Computed values

Ti self-diffusion in bulk hcp Ti
functional: RPBE
remark: the same calculation in r2SCAN missed its lab check
self-interstitial formation energy E_f^SIA of Ti: 2.61 eV